Formula & System & Functional & d(Mo–O_phenolic) [angstrom] & Mo-O(carboxy) bond length [angstrom] & d_min(Mo=O) [angstrom] & Longest Mo–O(oxo) distance [angstrom] & Mo–OH₂ distance [angstrom] \\
\hline
aqueous [MoO3(C7H4O3)(H2O)]²⁻ & distorted octahedral, singlet, ligand bound by 1 carboxyl O and 1 phenolic O; ligand, in any protonation state: salicylate & B3LYP-D4/C-PCM with no outer waters & 2.077 & 2.193 & 1.742 & 1.754 & 2.548 \\